First-principles data

Formula & Space group & System & lab value & Functional & Result \\
\hline
SeTe & #12 & - & - & r²SCAN+rVV10 & ρ_calc 6.33 g/cm³; formation energy with respect to competing phases 132 meV atom⁻¹; energy of cohesion 2.49 eV per atom; D(EF) 0.46 per eV per atom \\
AsHgP & #20 & - & - & r²SCAN+rVV10 & total magnetic moment per atom 0.00 μB/atom \\
BaK2S3SeSn & #9 & - & - & DFT (r2SCAN) & ρ_calc 3.56 g/cm³; formation energy with respect to competing phases 1 meV atom⁻¹; energy of cohesion 3.73 eV per atom \\
PSn & #63 & - & - & DFT (r2SCAN) & volume per atom 23.1 Å³/atom \\
Ga2GeN4Zn & #31 & temperature: 300, mass of: Ga, mass: 27.0 & - & Boltzmann equation in r²SCAN, with Ga's mass set to 27 & directionally averaged κL at 300 K from the r2SCAN phonon BTE with one element's mass altered 70.60 W/m·K; largest principal value of the r2SCAN BTE lattice thermal conductivity tensor at 300 K with the mass of one element artificially altered 75.79 W/m·K; lattice thermal conductivity along the least conductive direction at 300 K (BTE, r2SCAN, one element's atomic mass modified) 63.25 W/m·K; ratio of maximum to minimum directional lattice thermal conductivity at 300 K from the Boltzmann transport equation with r2SCAN and an altered atomic mass for one element 1.20; orientationally averaged lattice thermal conductivity κl at 300 K with monoisotopic elements and mass substitution on one species (Peierls–Boltzmann equation, r2SCAN) 75.74 W/m·K; average phonon linewidth-to-frequency ratio at 300 K from the r2SCAN Boltzmann transport equation with the mass of one element modified 0.50 % \\
B4CScTi2(10-15) slab & #194 & - & - & DFT (r2SCAN) & surface formation energy 2.96 J/m^2 \\
N2Si2Sn & #36 & - & - & DFT (r2SCAN) & total magnetic moment per atom 0.00 μB/atom \\
perovskite GaLuO3 & #62 & - & GaLuO3 (phase not stated): density 8.8 g/cm³ & DFT (r2SCAN) & ρ_calc 9.12 g/cm³; formation energy with respect to competing phases 35 meV atom⁻¹; energy of cohesion 6.11 eV per atom \\
As2Sn5Te2 & #164 & - & - & r²SCAN+rVV10 & total magnetic moment per atom 0.00 μB/atom \\
Hf3MgS6 & #12 & - & - & r²SCAN+rVV10 & shear modulus 52 GPa; elastic modulus 128 GPa \\
Cu3Ge18O32 & #6 & - & - & DFT (r2SCAN) & volume per atom 10.0 Å³/atom \\
GaLiN2Zn & #115 & - & - & hybrid DFT (HSE06) & volume per atom 10.3 Å³/atom \\
CuGaSTe & #9 & temperature: 300, mass of: Te, mass: 79.0 & - & Boltzmann equation in r²SCAN, with Te's mass set to 79 & directionally averaged κL at 300 K from the r2SCAN phonon BTE with one element's mass altered 7.68 W/m·K; largest principal value of the r2SCAN BTE lattice thermal conductivity tensor at 300 K with the mass of one element artificially altered 8.72 W/m·K; lattice thermal conductivity along the least conductive direction at 300 K (BTE, r2SCAN, one element's atomic mass modified) 6.70 W/m·K; ratio of maximum to minimum directional lattice thermal conductivity at 300 K from the Boltzmann transport equation with r2SCAN and an altered atomic mass for one element 1.30; orientationally averaged lattice thermal conductivity κl at 300 K with monoisotopic elements and mass substitution on one species (Peierls–Boltzmann equation, r2SCAN) 7.73 W/m·K; average phonon linewidth-to-frequency ratio at 300 K from the r2SCAN Boltzmann transport equation with the mass of one element modified 2.03 % \\
Sb2Te3 & #62 & - & Sb2Te3 (R-3m): bulk modulus 44.8 GPa (single crystal) & r²SCAN+rVV10 & bulk modulus B 24 GPa \\
S14Se10Te6W15 & #174 & - & - & r²SCAN+rVV10 & volume per atom 21.1 Å³/atom \\
SnSbAs & P4/nmm & - & - & r²SCAN+rVV10, from the optical spectrum & intraband plasma frequency 7.49 eV \\